crystal  case  theory  remark  segregation-induced change in GB specific resistance [fΩ m²]  areal resistance [fΩ m²]  average reflection probability R [%]  Landauer conductance per unit area [×10¹⁵ S/m²]
Ta at the Σ13 (510)[001] symmetric tilt grain boundary in bcc Mo  substituting for Mo, 1.32 solute atoms per nm²  PBEsol + Landauer transport  the same calculation in r2SCAN missed its lab check on pure metals' clean boundaries; may not be converged  0.002  0.562  41.7  0.7416
O-doped Σ5 (001) twist grain boundary of fcc Cu  interstitial solute, N/A = 1.56 nm⁻²  r2SCAN + Landauer transport  this method missed its lab check on pure metals' clean boundaries; may not be converged  0.131  0.289  24.2  0.8387
H guest atoms at the symmetric (11-23)[1-100] tilt boundary of hcp Ru  interstitial solute, N/A = 1.21 nm⁻²  PBEsol + Landauer transport  the same calculation in r2SCAN missed its lab check on pure metals' clean boundaries; may not be converged  -0.006  0.641  52.6  0.8200